We ran r2SCAN on SrIr2O6 (P-31m) (+0.75% uniaxial strain along [0001]) and found that its density of states within about 0.2 eV of the Fermi level is 0.549 states/eV per atom, its spin polarisation near the Fermi level is 45.85 %, its largest spin moment on one atom is 0.599 μB, its energy relative to the unstrained cell is 0.114 meV/atom and its uniaxial stress, positive in tension is 0.530 GPa.
We ran r2SCAN+rVV10 on Ta2FeIr3 (Cmmm) and found that its density of states within about 0.2 eV of the Fermi level is 0.407 states/eV per atom.